Computed values

[r2SCAN] ZnReF6 (space group P4/m, No. 83): calculated density = 5.09 g cm⁻³, energy above the convex hull of competing phases = 81 meV per atom, cohesive energy E_c = 4.13 eV per atom
[r2SCAN] Zr3Be5Zn (space group P-62m, No. 189): calculated density = 4.98 g cm⁻³, energy above the convex hull of competing phases = 39 meV per atom, cohesive energy E_c = 4.38 eV per atom, density of states at the Fermi level = 0.53 per eV per atom
[PBE] Y4B7C9 (space group Pm, No. 6): magnetization M = 0.00 μB per atom
[r2SCAN] Ac2CuGa (space group Fm-3m, No. 225): cell volume per atom = 29.0 Å³/atom
[LDA] BaZn2(PO4)2 (space group P321, No. 150): formation energy = -2.58 eV per atom
[r2SCAN] LaAcNiO4 (space group Cmc21, No. 36): calculated density = 8.24 g cm⁻³, cohesive energy E_c = 6.30 eV per atom
[r2SCAN+rVV10] SnI4 (tin(IV) iodide) (space group P-43m, No. 215): magnetization M = 0.00 μB per atom
[r2SCAN] Li12Sr4La (space group P-6m2, No. 187): formation energy = 0.06 eV per atom